DFT results

- amorphous Ga-Zn oxide (Ga:Zn = 1:2), Zn atom (bonded to 4 O; 3.88 Å from the defect) at interstitial H (charge -1; as a hydroxyl; nearest metals Zn at 2.4 Å, Zn at 2.4 Å, Ga at 2.5 Å, Zn at 2.9 Å and Zn at 3.1 Å): HSE06 on r²SCAN geometries (remark: such values missed their lab check; a learned potential made the glass; metals trap two of the electrons, and in HSE06 such forms are almost never as stable as charge +1; includes a lasting rearrangement of the glass) C_Q(⁶⁷Zn) -24.8 MHz
- amorphous In-Zn oxide (In:Zn = 1:3), Zn atom (bonded to 3 O; to 4 O without the defect; 2.96 Å from the defect) at interstitial H (charge -1; as H on metal; nearest metals Zn at 1.6 Å, Zn at 1.9 Å, In at 2.2 Å, Zn at 3.0 Å and Zn at 3.1 Å): LAK on r²SCAN geometries (remark: such values missed their lab check; a learned potential made the glass; usually not the lowest form at this charge) C_Q(⁶⁷Zn) 51.5 MHz
- amorphous phase of In-Ga-Zn-O with 1:4:1 cation stoichiometry, Zn atom (bonded to 4 O; 2.63 Å from the defect) at interstitial H (charge +1; as a hydroxyl; nearest metals Zn at 2.5 Å, Ga at 2.5 Å, Ga at 2.6 Å, Zn at 2.6 Å and Ga at 2.7 Å): LAK on r²SCAN geometries (remark: such values missed their lab check; a learned potential made the glass) C_Q(⁶⁷Zn) -22.9 MHz
- amorphous phase of In-Ga-Zn-O with 1:3:2 cation stoichiometry, Zn atom (bonded to 4 O and 1 H; to 4 O without the defect; 1.96 Å from the defect) at an O vacancy holding one H (charge -1; as H on metal; the missing O was bonded to 2 Ga and 2 Zn; nearest metals Ga at 1.8 Å, Zn at 2.2 Å, Ga at 2.4 Å, Zn at 3.3 Å and Ga at 3.6 Å): HSE06 on r²SCAN geometries (remark: such values missed their lab check; a learned potential made the glass; metals trap two of the electrons, and in HSE06 such forms are almost never as stable as charge +1) C_Q(⁶⁷Zn) 39.8 MHz
- amorphous phase of In-Ga-Zn-O with 2:1:3 cation stoichiometry, Zn atom (bonded to 4 O; 2.87 Å from the defect) at interstitial H (charge -1; as H on metal; nearest metals Zn at 1.5 Å, Zn at 1.8 Å, Zn at 1.9 Å, Zn at 2.9 Å and Zn at 3.4 Å): HSE06 on r²SCAN geometries (remark: such values missed their lab check; a learned potential made the glass; usually not the lowest form at this charge; includes a lasting rearrangement of the glass; the sign means little, as η is near 1) C_Q(⁶⁷Zn) -15.2 MHz
- amorphous phase of In-Ga-Zn-O with 3:1:1 cation stoichiometry, Zn atom (bonded to 3 O; to 4 O without the defect; 2.57 Å from the defect) at an O vacancy holding one H (charge +1; as H on metal; the missing O was bonded to 3 In and 1 Zn; nearest metals In at 2.1 Å, In at 2.2 Å, Zn at 2.6 Å, In at 2.7 Å and Zn at 2.9 Å): LAK on r²SCAN geometries (remark: such values missed their lab check; a learned potential made the glass) C_Q(⁶⁷Zn) 47.9 MHz
- InGaZnO4 with an amorphous structure, Zn atom (bonded to 3 O; to 4 O without the defect; 2.40 Å from the defect) at an O vacancy (charge +2; the missing O was bonded to 4 Zn; nearest metals Zn at 2.3 Å, Zn at 2.4 Å, Zn at 2.4 Å, Zn at 3.3 Å and Zn at 3.4 Å): LAK on r²SCAN geometries (remark: such values missed their lab check; a learned potential made the glass) C_Q(⁶⁷Zn) 57.4 MHz
- amorphous oxide of In and Zn in the atomic ratio 5:1, Zn atom (bonded to 4 O at 1.91 to 2.04 Å), sample 4, generated by quenching, no defect introduced: r2SCAN (remark: such values missed their lab check; a learned potential made the glass) C_Q(⁶⁷Zn) 29.0 MHz, quadrupole asymmetry parameter η 0.12
- amorphous oxide of In and Zn in the atomic ratio 1:5, Zn atom (bonded to 4 O at 1.95 to 2.03 Å), sample 5, generated by quenching, no defect introduced: HSE06 on r²SCAN geometries (remark: such values missed their lab check; a learned potential made the glass) C_Q(⁶⁷Zn) 19.1 MHz
- amorphous In-Zn oxide (In:Zn = 1:1), Zn atom (bonded to 4 O; 3.37 Å from the defect) at an O vacancy holding one H (charge +1; as H on metal; the missing O was bonded to 1 In and 2 Zn; nearest metals Zn at 1.7 Å, Zn at 1.9 Å, In at 2.2 Å, Zn at 3.3 Å and Zn at 3.5 Å): r2SCAN (remark: such values missed their lab check; a learned potential made the glass) C_Q(⁶⁷Zn) 25.2 MHz, quadrupole asymmetry parameter η 0.60
- amorphous oxide of Ga and Zn in the atomic ratio 5:1, Zn atom (bonded to 4 O; 2.74 Å from the defect) at an O vacancy with one H 2.9 Å away (charge -1; as H on metal; the missing O was bonded to 3 Ga; the metals nearest to the vacant site are Ga at 1.5 Å, Ga at 1.6 Å, Ga at 2.1 Å, Ga at 3.1 Å and Ga at 3.5 Å): LAK on r²SCAN geometries (remark: such values missed their lab check; a learned potential made the glass; metals trap two of the electrons) C_Q(⁶⁷Zn) 21.7 MHz
- amorphous oxide of In and Zn in the atomic ratio 1:2, Zn atom (neighbours O at 1.85, 1.87 and 2.02 Å; nearest metal Zn at 2.75 Å; 2.18 Å from the defect) at an O vacancy (charge +2; the missing O was bonded to 3 Zn; nearest metals Zn at 2.1 Å, Zn at 2.2 Å, Zn at 2.8 Å, Zn at 2.8 Å and Zn at 3.2 Å): HSE06 on r²SCAN geometries (remark: such values missed their lab check; a learned potential made the glass; the sign means little, as η is near 1) C_Q(⁶⁷Zn) 45.2 MHz, quadrupole asymmetry parameter η 0.94
- amorphous oxide of Ga and Zn in the atomic ratio 1:5, Zn atom (with a share of the trapped electrons; neighbours O at 1.96 and 2.00 Å; H at 2.09 Å; nearest metal Zn at 2.46 Å; 1.55 Å from the defect) at an O vacancy holding one H (charge -1; as H on metal; the missing O was bonded to 4 Zn; nearest metals Zn at 1.6 Å, Zn at 1.8 Å, Zn at 2.1 Å, Zn at 2.3 Å and Zn at 3.1 Å): r2SCAN (remark: such values missed their lab check; a learned potential made the glass; it may ionize in a larger cell; metals trap two of the electrons, and in HSE06 such forms are almost never as stable as charge +1) C_Q(⁶⁷Zn) 27.1 MHz, quadrupole asymmetry parameter η 0.49
- amorphous oxide of In and Zn in the atomic ratio 2:1, Zn atom (bonded to 4 O at 1.92 to 2.10 Å), sample 5, generated by quenching, no defect introduced: r2SCAN (remark: such values missed their lab check; a learned potential made the glass) C_Q(⁶⁷Zn) 22.2 MHz, quadrupole asymmetry parameter η 0.85
- amorphous phase of In-Ga-Zn-O with 2:1:1 cation stoichiometry, Zn atom (bonded to 4 O; to 5 O without the defect; 2.92 Å from the defect) at an O vacancy (charge +2; the missing O was bonded to 3 In and 1 Zn; nearest metals In at 2.2 Å, In at 2.4 Å, In at 2.4 Å, Zn at 2.9 Å and Ga at 3.5 Å): HSE06 on r²SCAN geometries (remark: such values missed their lab check; a learned potential made the glass; includes a lasting rearrangement of the glass) C_Q(⁶⁷Zn) 12.6 MHz
- amorphous In-Ga-Zn oxide (In:Ga:Zn = 5:1:3), Zn atom (neighbours O at 1.93, 1.94 and 1.96 Å; H at 1.70 Å; nearest metal In at 2.96 Å; 1.7 Å from the defect) at interstitial H (charge -1; as H on metal; nearest metals Zn at 1.7 Å, In at 1.9 Å, Zn at 2.5 Å, Ga at 2.9 Å and In at 3.2 Å): HSE06 on r²SCAN geometries (remark: such values missed their lab check; a learned potential made the glass; usually not the lowest form at this charge) C_Q(⁶⁷Zn) 19.2 MHz, quadrupole asymmetry parameter η 0.34